DFT results

- Hf$_4$CN$_2$ (Cmme), $\mathrm{Vac_{N}}^{×}$ center (site 2 of 2), relative to the pure elements, supercell of 28 atoms: PET-MAD-S 1.6 (machine-learned potential) defect formation energy 3.91 eV
- TaNbO$_5$ (Pmm2), $\mathrm{Vac_{Nb}}^{×}$ center, relative to the pure elements, supercell of 28 atoms: MACE-MPA-0 (machine-learned potential) defect formation energy 12.01 eV